Calculated properties

## orthorhombic Hf2PbSrO6 (#44), +2% [001] uniaxial strain
r²SCAN results
strain-induced change in total energy: 3.841 meV atom⁻¹
tension-positive uniaxial stress: 4.409 GPa

## orthorhombic Zn3MgO4 (#65), -2.4% [100] uniaxial strain
PBEsol results
strain-induced change in total energy: 3.940 meV atom⁻¹
tension-positive uniaxial stress: -5.401 GPa

## Ge3Si2 (R-3m), +1.5% biaxial strain in the (0001) plane
PET-OMAD-S (machine-learned potential) results
strain-induced change in total energy: 4.856 meV atom⁻¹
average in-plane stress (σ_xx + σ_yy)/2 (tensile > 0): 2.364 GPa

## rhombohedral WCd2MgO6 (#146), +1.5% shear deformation between [0001] and [11-20]
r²SCAN results
strain-induced change in total energy: 0.571 meV atom⁻¹
shear stress component: 1.057 GPa

## TlSe-type GaInTe2, +2% (110) biaxial strain
r²SCAN results
strain-induced change in total energy: 4.188 meV atom⁻¹
average in-plane stress (σ_xx + σ_yy)/2 (tensile > 0): 1.052 GPa

## tetragonal SnCaTe2 (#123), (001)-plane biaxial strain: -4.5%, cell clamped out of plane
PET-OMat-S (machine-learned potential) results
strain-induced change in total energy: 51.29 meV atom⁻¹
average in-plane stress (σ_xx + σ_yy)/2 (tensile > 0): -6.282 GPa

## wurtzite MgTe, +1.5% shear deformation between [11-20] and [0001]
PBEsol results
strain-induced change in total energy: 0.232 meV atom⁻¹
shear stress component: 0.148 GPa

## rhombohedral SnLa2MgO6 (#148), +0.8% [0001] uniaxial strain
optPBE-vdW results
strain-induced change in total energy: 0.442 meV atom⁻¹
tension-positive uniaxial stress: 1.512 GPa